Computed values

With r2SCAN + T-matrix and Boltzmann transport, we obtain for Hf on Zn's site in ZnInGaO4 (space group R3m) (ordered model, charge +2, no free-carrier scattering, 1e20 defects/cm³, averaged over directions) (remark: this method missed its lab check on dopants that give free carriers; the real, disordered material conducts heat much less well) a lattice thermal conductivity at 300 K (with only the defect's mass change) of 19.5 W/(m K).

With rev-vdW-DF2, we obtain for an adlayer of atomic F on Mo/Si-terminated tetragonal MoSi2(110) (1.25 nm² cell) (remark: the surface itself rearranges; at best metastable in rev-vdW-DF2) a work function (11.2 per nm²) of 6.83 eV, a mean Bader charge per adsorbate (11.2 per nm²) of -0.77 e, a work function (13.6 per nm²) of 6.29 eV and a mean Bader charge per adsorbate (13.6 per nm²) of -0.80 e.

With LAK on r2SCAN geometries, we obtain for a Zn atom (bonded to 4 O; to 5 O without the defect; 2.04 Å from the defect) at an O vacancy (charge +2; the missing O was bonded to 1 In and 3 Zn; nearest metals Zn at 2.0 Å, Zn at 2.0 Å, Zn at 2.3 Å, In at 2.4 Å and In at 3.3 Å) in In-Ga-Zn oxide (amorphous, 1:1:2 metal atomic ratio) (remark: such values missed their lab check; a learned potential made the glass; includes a lasting rearrangement of the glass) a quadrupole coupling C_Q of ⁶⁷Zn of 31.1 MHz.

With ωB97M-V//ωB97X-D3(BJ), we obtain for gaseous TeEtF (name: ethylfluorotellurium) a change in the cation's energy on relaxing from the neutral's geometry of -0.07 eV and a change in the anion's energy on relaxing from the neutral's geometry of -0.72 eV.

With transition-state theory on optB88-vdW//r2SCAN+rVV10, we obtain for the reaction N-H* + HfCp(NMe2)3 → N-Hf(C5H5)(NMe2)2* + HNMe2 (HfCp(NMe2)3 = (cyclopentadienyl)tris(dimethylamido)hafnium) at a full inhibitor layer of trichloro(propyl)silane (bound by Si(nPr)Cl3 + H* → SiC3H7Cl2* + HCl; 2.6 per nm²), less one molecule per cell, on a-Si<sub>3</sub>N<sub>4</sub> with an areal density of 4.3 per nm² for NH<sub>2</sub> and 4.3 per nm² for NH (surface cell area 1.16 nm², p = 10 Pa) (remark: not checked against measurements; its edge-sharing tetrahedra may be unusually reactive; one patch of a glass that a learned potential made; the slab has a lower form; with estimated vibrations) a log10 of the net rate per site in s⁻¹, ignoring competing reactions (150 °C) of -18.9, a log10 of the net rate per site in s⁻¹, ignoring competing reactions (250 °C) of -16.6 and a log10 of the net rate per site in s⁻¹, ignoring competing reactions (350 °C) of -15.0.

With r2SCAN+rVV10, we obtain for the removal of one surface atom as SiBr(g) on Si(110), with one H on each top Si atom, after replacing 0.8 H per nm² by Br (1.25 nm² cell) (remark: not checked against measurements; an upper bound) a removal energy (at the easiest site found, with any ligands taken from the surface) of 5.72 eV.

Calculations on the gas-phase reaction Co(acnac)3 → Co(acnac)2 + acnac (acnac: 4-methylamino-3-penten-2-onato) with ωB97M-V//PBE0-D3(BJ) (remark: not checked against measurements; the functionals disagree widely; a ground state's spin is unsure) yield a bond dissociation enthalpy at 298 K of 185.2 kJ/mol, a Gibbs energy of reaction at 298 K and 1 bar of 100 kJ/mol, a Gibbs energy of reaction at 500 K and 1 bar of 44 kJ/mol and a Gibbs energy of reaction at 700 K and 1 bar of -10 kJ/mol.

Calculations on gaseous Hf(EtCp)(NMe2)2⁻ (singlet, anion of: bis(dimethylamido)(ethylcyclopentadienyl)hafnium) with ωB97X-D3(BJ) (remark: more diffuse functions might bind the anion more) yield a zero-point energy of 8.188 eV.

With r2SCAN+rVV10, we obtain for bis(2,4-dimethylpentadienyl)ruthenium adsorbed on hydroxylated ZrO<sub>2</sub>(-111) in the monoclinic phase, with 4.5 bridging OH/nm² (in-plane cell area 1.33 nm²) a change in the cell's dipole moment on adsorption (positive if its positive end points outward) of 0.23 e Å, a zero-point correction to the adsorption energy of 0.02 eV and a harmonic entropy of adsorption (250 °C, 1 bar) of -186 J/(mol K).

With CCSD(T)//PBE0-D3(BJ), we obtain for the gas-phase reaction In(SiH3)3 → In(SiH3)2 + SiH3 (remark: not checked against measurements) a bond dissociation enthalpy at 298 K of 251.6 kJ/mol.

Calculations on the product complex of the gas-phase ligand exchange TaCl5 + Al(CH3)3 → Ta(CH3)Cl4 + Al(CH3)2Cl (singlet) with PW6B95-D3(BJ)//ωB97X-D3(BJ) (remark: not checked against measurements) yield an enthalpy at 298 K relative to the separated reactants of -121.2 kJ/mol.

Calculations on the elementary step PF<sub>2</sub>* → PF* + F* at the Al/Rh-terminated (110) surface of RhAl with r2SCAN+rVV10//rev-vdW-DF2 (remark: the same calculation in rev-vdW-DF2 missed its lab check; the saddle has no imaginary mode on a rigid slab) yield an activation barrier from the adsorbed reactant of 0.40 eV.

Calculations on thermal ALD of Ru on Ru(10-11) using Ru(tmm)(CO)<sub>3</sub> and NH<sub>3</sub> (doses: 10 Pa for 2 s then 100 Pa for 10 s, with 5 s purges, tmm: trimethylenemethane) with a mean-field microkinetic model on rev-vdW-DF2 (worse than guessing on published processes) (remark: this model missed its lab check; the model has no sink for the precursor's carbon, so any that stays limits growth; self-limited growth) yield a net Ru growth per cycle (400 °C) of 2.9 atoms/nm².

With LDA, we obtain for wurtzite-structure GaN containing 8.33 at.% zinc and 8.33 at.% titanium relative to total cations (zero stress, one Ga<sub>40</sub>Zn<sub>4</sub>Ti<sub>4</sub>N<sub>48</sub> SQS supercell, best unconstrained minimum-energy path found for switching 48 f.u.) (remark: not checked against measurements) a switching barrier of 104.2 meV per formula unit.

With ωB97X-D3(BJ), we obtain for the pre-reactive complex for the protonolysis reaction SiCl<sub>4</sub> + N<sub>2</sub>H<sub>4</sub> → SiCl<sub>3</sub>NHNH<sub>2</sub> + HCl in the gas phase (multiplicity: singlet) a H-Cl distance (bond that the reaction forms) of 2.57 Å and a H-Cl Mayer bond order (bond that the reaction forms) of 0.04.

Calculations on the ring-opening step cyclo[CCCHCHCH]* → CHCHCHCC* on the Al-terminated RuAl(100) surface with RPBE//rev-vdW-DF2 yield an activation barrier from the adsorbed reactant of 1.80 eV.

Calculations on the reaction [C4H9O3P]H* + HfCp2Me2 → [C4H9O3P]Hf(C5H5)2Me* + CH4 (HfCp2Me2 = bis(cyclopentadienyl)dimethylhafnium) at a full inhibitor layer of butylphosphonic acid (bound by BuPO3H2 + OH* → PC4H10O3* + H2O; 3.4 per nm²), less one molecule per cell, on amorphous SiO<sub>2</sub> with 4.1 OH/nm² (surface cell area 1.45 nm², p = 10 Pa) with transition-state theory on ωB97M-V//r2SCAN+rVV10 (remark: not checked against measurements; one patch of a glass that a learned potential made; the slab has a lower form; with estimated vibrations) yield a Arrhenius activation energy of the reaction from the adsorbed state (250 °C) of 0.63 eV, a log10 of the rate constant of the reaction from the adsorbed state in s⁻¹ (250 °C) of 5.6, a log10 of the reverse rate constant in s⁻¹ (250 °C) of -16.6, a Arrhenius activation energy of desorption of the gaseous product (250 °C) of 0.21 eV, a log10 of the rate constant of desorption of the gaseous product in s⁻¹ (250 °C) of 10.5 and a log10 of the reaction probability per collision (250 °C) of -4.3.

Calculations on one Pd atom on free-standing monolayer 1H-TaS2 with O in place of one S of the upper face with r2SCAN+rVV10 on rev-vdW-DF2 geometries (remark: not checked against measurements; a trap on the path costs more to leave; noisy, as this method makes the sheet falsely magnetic) yield a barrier to pass through the sheet from where it lands (from above) of 2.59 eV and a barrier to pass through the sheet from where it lands (from below) of 2.89 eV.

Calculations on an O vacancy near the interface of amorphous Al2O3 on β-Ga2O3(-201) (6.0 Å into the β-Ga2O3 from interface 1, total charge 0, reaction: the O vacancy + H2 → 2 H on its cations) with r²SCAN (remark: one path at one site in one model; only H's modes are counted, with one too many at the saddle; not checked against measurements) yield a zero-point correction to the forward barrier (with hydrogen) of 0.014 eV, a zero-point correction to the forward barrier (with deuterium) of 0.010 eV, a zero-point correction to the reverse barrier (with hydrogen) of -0.019 eV, a zero-point correction to the reverse barrier (with deuterium) of -0.013 eV, a zero-point correction to the reaction energy (with hydrogen) of 0.033 eV and a zero-point correction to the reaction energy (with deuterium) of 0.024 eV.

With LAK on r2SCAN geometries, we obtain for a Zn atom (bonded to 4 O; 3.07 Å from the defect) at an O vacancy holding one H (charge -1; as H on metal; the missing O was bonded to 2 In, 1 Ga and 1 Zn; nearest metals Zn at 1.9 Å, In at 2.0 Å, In at 2.5 Å, Ga at 2.6 Å and Zn at 3.2 Å) in In-Ga-Zn oxide (amorphous, 2:1:2 metal atomic ratio) (remark: such values missed their lab check; a learned potential made the glass; metals trap two of the electrons, and in HSE06 such forms are almost never as stable as charge +1; the sign means little, as η is near 1) a quadrupole coupling C_Q of ⁶⁷Zn of 18.3 MHz.

Calculations on the gas-phase reaction BHF2 → BF + HF with RPBE//PBE0-D3(BJ) (remark: the same calculation in ωB97M-V missed its lab check on main-group barriers) yield an activation enthalpy at 298 K (one step) of 381.4 kJ/mol.

With B3LYP-D4/C-PCM, we obtain for the second transition state in the aqueous cleavage of the Sb-O bond of Sb(OH)2-OSb(OH)2 (a cluster model of the native oxide of a III-V compound of Sb) by HF (3 further explicit waters, etchant at 1 mol/L, associative path; at this point: 2 H transfers) a Sb-O distance (bond to the leaving group) of 2.150 Å and a magnitude of the imaginary frequency of 592 cm-1.

Calculations on substitutional P at one S site next to a vacant S site in the same S plane of freestanding single-layer 2H-MoS<sub>2</sub> with dielectric-dependent range-separated hybrid r2SCAN (remark: such values missed their lab check) yield a transition level above valence band (+1/0) of 0.12 eV, a transition level below conduction band (+1/0) of 2.63 eV, a transition level relative to the vacuum level (+1/0) of -6.54 eV, a transition level above valence band (0/-1) of 1.12 eV, a transition level below conduction band (0/-1) of 1.63 eV and a transition level relative to the vacuum level (0/-1) of -5.54 eV.

Calculations on CH3CHCHCH2 adsorbed on Mo(110) with rev-vdW-DF2 yield a net Bader charge on the adsorbate of -0.88 e, a work function change on adsorption (one adsorbate per 1.12 nm²) of -0.73 eV and a highest harmonic wavenumber of the adsorbate of 3056 cm-1.

Calculations on Al hopping between interstitial positions in 4H-carborundum (path: the lowest for long-range travel within one plane, charge +1) with r²SCAN (remark: a rival form or path lies close; not checked against measurements) yield a lowest principal value of the saddle's elastic dipole less the ground state's orientation average (positive if it expands the crystal) of -12.4 eV, a middle principal value of the saddle's elastic dipole less the ground state's orientation average (positive if it expands the crystal) of -3.7 eV and a highest principal value of the saddle's elastic dipole less the ground state's orientation average (positive if it expands the crystal) of 20.1 eV.

With scalar-relativistic PBE0, we obtain for a free pair of neutral fluorine and iron atoms (lowest-energy electronic solution found, classical scattering integral over the repulsive part of the pair potential, energy as E<sub>CM</sub>) (remark: not checked against measurements) a momentum-transfer cross section (at 100 eV) of 2.19 Å², a momentum-transfer cross section (at 300 eV) of 1.24 Å², a momentum-transfer cross section (at 1000 eV) of 0.619 Å² and a momentum-transfer cross section (at 3000 eV) of 0.277 Å².

With optB88-vdW//r2SCAN+rVV10, we obtain for the reaction [C2H3O2]* + MoF6 → F* + [C2H3O2]MoF5* at a full inhibitor layer of acetic acid (bound by AcOH + OH* → C2H3O2* + H2O; 5.4 per nm²), less one molecule per cell, on amorphous Al<sub>2</sub>O<sub>3</sub> with 7.2 OH/nm² (in-plane cell area 1.11 nm²) (remark: not checked against measurements; from a constrained structure, not a true saddle; one patch of a glass that a learned potential made; the reference layer relaxed to a lower form; the slab has a lower form) a transition-state energy (relative to the separated reactants) of 0.20 eV and an activation barrier (from the adsorbed state) of 0.84 eV.

With scalar-relativistic PBE0, we obtain for a free pair of neutral hydrogen and strontium atoms (lowest-energy electronic solution found, vs. two non-interacting atoms) (remark: not checked against measurements) an interaction energy (0.05 Å apart) of 7320.5 eV, an interaction energy (0.07 Å apart) of 4588.4 eV, an interaction energy (0.1 Å apart) of 2695.4 eV, an interaction energy (0.125 Å apart) of 1879.2 eV, an interaction energy (0.15 Å apart) of 1367.5 eV and an interaction energy (0.2 Å apart) of 790.4 eV.

Calculations on Ga-substituted polar orthorhombic Hf<sub>0.5</sub>Zr<sub>0.5</sub>O<sub>2</sub> with Ga on 6.25% of cation sites and 1.56% of the O sites vacant to compensate it (Hf<sub>15</sub>Zr<sub>15</sub>Ga<sub>2</sub>O<sub>63</sub> SQS supercell, one configuration, matched to the polar phase's (111) plane at +1% biaxial strain, own lowest-energy orientation) with HSE06 on r2SCAN+rVV10 geometries (remark: not checked against measurements) yield a highest filled level relative to the polar Pca21 film's (aligned at the anions) of 0.00 eV and a lowest empty level relative to the polar Pca21 film's (aligned at the anions) of 0.00 eV.

Calculations on the gas-phase dissociative electron attachment e⁻ + SiH2(NsBu2) → SiH2 + NsBu2⁻ with PBE0-D3(BJ)//ωB97X-D3(BJ) (remark: not checked against measurements) yield a thermochemical threshold energy at 0 K of 2.26 eV.

Calculations on an intermediate in the gas-phase ligand-exchange reaction Ga(CH<sub>3</sub>)<sub>3</sub> + BH<sub>3</sub> → GaH(CH<sub>3</sub>)<sub>2</sub> + BH<sub>2</sub>CH<sub>3</sub> (spin multiplicity 1, containing both the breaking and the forming bonds) with ωB97X-D3(BJ) yield a Ga-C distance (bond that the reaction breaks) of 2.28 Å, a Ga-C Mayer bond order (bond that the reaction breaks) of 0.32, a B-H distance (bond that the reaction breaks) of 1.31 Å, a B-H Mayer bond order (bond that the reaction breaks) of 0.47, a Ga-H distance (bond that the reaction forms) of 1.73 Å and a Ga-H Mayer bond order (bond that the reaction forms) of 0.46.

Calculations on an O atom (bonded to 1 In and 3 Zn; 3.62 Å from the defect) at an O vacancy (charge 0; the missing O was bonded to 2 In and 1 Ga; nearest metals Ga at 1.5 Å, In at 1.8 Å, Zn at 3.2 Å, In at 3.3 Å and Zn at 3.4 Å) in In-Ga-Zn oxide (amorphous, 5:1:6 metal atomic ratio) with HSE06 on r2SCAN geometries (remark: such values missed their lab check; a learned potential made the glass; includes a lasting rearrangement of the glass) yield a quadrupole coupling C_Q of ¹⁷O of 2.07 MHz.